{"formula": "ordered Mg0.5Cd0.5Te", "sg": "No. 8", "xc": "PET-OMAD-S+D3(BJ) (machine-learned potential)", "formation energy from the elements [eV atom⁻¹]": -0.51}
{"formula": "heazlewoodite-type trinickel diselenide", "xc": "DFT-LDA", "remark": "doubtful: it includes the strain energy of another functional's geometry", "formation energy from the elements [eV atom⁻¹]": -0.26, "measured": "formation enthalpy = -179.5 kJ/mol (298.15 K, direct reaction calorimetry)"}
{"formula": "Cs4PdPtNi2H12", "sg": "No. 12", "xc": "r2SCAN meta-GGA", "formation energy from the elements [eV atom⁻¹]": -0.26}
{"formula": "CrPd2O6", "sg": "No. 12", "xc": "N12", "remark": "doubtful: it includes the strain energy of another functional's geometry", "formation energy from the elements [eV atom⁻¹]": -0.67}
{"formula": "Al3In2GaP4As2", "sg": "No. 8", "xc": "DFT-LDA", "remark": "doubtful: it includes the strain energy of another functional's geometry", "formation energy from the elements [eV atom⁻¹]": -0.40}
{"formula": "CuAu3Ag2In4Sn2", "sg": "Fmm2", "xc": "r2SCAN+SOC", "remark": "doubtful: it includes the strain energy of another functional's geometry", "formation energy from the elements [eV atom⁻¹]": -0.13}
{"formula": "Be3HgMgZnTe6", "sg": "Cm", "xc": "r2SCAN+SOC", "remark": "doubtful: it includes the strain energy of another functional's geometry", "formation energy from the elements [eV atom⁻¹]": -0.45}
{"formula": "Be3Mn4Si3O12Se", "sg": "No. 218", "xc": "LAK", "remark": "not the ground state; doubtful: it includes the strain energy of another functional's geometry", "formation energy from the elements [eV atom⁻¹]": -2.68}
{"formula": "TiTaNi2Si2", "sg": "No. 38", "xc": "HSE06 hybrid DFT", "remark": "doubtful: it includes the strain energy of another functional's geometry", "formation energy from the elements [eV atom⁻¹]": -0.37}
{"formula": "Ba4Si2Te5S3", "sg": "P1", "xc": "GGA-PBEsol", "formation energy from the elements [eV atom⁻¹]": -1.28}
{"formula": "HfTiV2N4", "sg": "No. 160", "xc": "GGA-PBEsol", "formation energy from the elements [eV atom⁻¹]": -1.48}
{"formula": "Sc5GeSe5", "sg": "No. 12", "xc": "HSE06 hybrid DFT", "formation energy from the elements [eV atom⁻¹]": -1.77}
{"formula": "Sc4NiPt3Se14", "sg": "No. 166", "xc": "mBEEF", "remark": "doubtful: it includes the strain energy of another functional's geometry", "formation energy from the elements [eV atom⁻¹]": -0.89}
{"formula": "NbV3Ir4", "sg": "No. 139", "xc": "PET-OMAD-S (machine-learned potential)", "formation energy from the elements [eV atom⁻¹]": -0.47}
{"formula": "VWIrRh5", "sg": "No. 38", "xc": "r2SCAN+rVV10", "remark": "doubtful: it includes the strain energy of another functional's geometry", "formation energy from the elements [eV atom⁻¹]": -0.38}
{"formula": "BaBF5", "sg": "No. 31", "xc": "PBEsol+D3", "remark": "doubtful: it includes the strain energy of another functional's geometry", "formation energy from the elements [eV atom⁻¹]": -3.54}
{"formula": "Co7Ni", "sg": "No. 225", "xc": "RPA@PBEsol", "remark": "doubtful: it includes the strain energy of another functional's geometry", "formation energy from the elements [eV atom⁻¹]": 0.02}
{"formula": "Au8Ag3Al2", "sg": "Cmmm", "xc": "GGA-PBEsol", "formation energy from the elements [eV atom⁻¹]": -0.13}
{"formula": "La2AuGe", "sg": "No. 225", "xc": "GGA-PBEsol", "formation energy from the elements [eV atom⁻¹]": -0.74}
{"formula": "Sc10Sb5As3Se2", "sg": "No. 6", "xc": "GGA-PBEsol", "formation energy from the elements [eV atom⁻¹]": -1.25}
{"formula": "TaW2S4Se2", "sg": "No. 8", "case": "2D sheet, number of layers: 1", "xc": "HSE06+D3(BJ)", "remark": "doubtful: it includes the strain energy of another functional's geometry", "formation energy from the elements [eV atom⁻¹]": -0.79}
{"formula": "Ag2HgGeTe4", "sg": "No. 121", "xc": "r2SCAN meta-GGA", "formation energy from the elements [eV atom⁻¹]": -0.12}
{"formula": "MgSc3Ni2", "sg": "No. 123", "xc": "r2SCAN+rVV10", "formation energy from the elements [eV atom⁻¹]": -0.35}
{"formula": "MgAu3Zn4", "sg": "No. 12", "xc": "HSE06 hybrid DFT", "remark": "doubtful: it includes the strain energy of another functional's geometry", "formation energy from the elements [eV atom⁻¹]": -0.28}
{"formula": "Sn2Ge6Se3STe4", "sg": "No. 6", "xc": "r2SCAN meta-GGA", "remark": "doubtful: it includes the strain energy of another functional's geometry", "formation energy from the elements [eV atom⁻¹]": -0.13}
{"formula": "Cu2ZrF8", "sg": "No. 97", "xc": "r2SCAN meta-GGA", "formation energy from the elements [eV atom⁻¹]": -2.80}
{"formula": "Ag5Cu2Au", "sg": "Pmm2", "xc": "r2SCAN meta-GGA", "formation energy from the elements [eV atom⁻¹]": 0.02}
{"formula": "Sb2Te2Se3", "sg": "C2/m", "xc": "DFT-LDA", "formation energy from the elements [eV atom⁻¹]": -0.03}
{"formula": "NbMoS2Se2", "sg": "No. 12", "case": "2D sheet, number of layers: 1", "xc": "DFT-LDA", "remark": "doubtful: it includes the strain energy of another functional's geometry", "formation energy from the elements [eV atom⁻¹]": -0.90}
{"formula": "ordered ScTe0.5Se0.5", "sg": "No. 166", "xc": "HSE06 hybrid DFT", "remark": "doubtful: it includes the strain energy of another functional's geometry", "formation energy from the elements [eV atom⁻¹]": -1.52}
{"formula": "Sc5Ga2N7", "sg": "No. 12", "xc": "GGA-PBEsol", "formation energy from the elements [eV atom⁻¹]": -1.47}
{"formula": "PdNi2Sn4", "sg": "C2/m", "xc": "DFT-LDA", "remark": "doubtful: it includes the strain energy of another functional's geometry", "formation energy from the elements [eV atom⁻¹]": -0.29}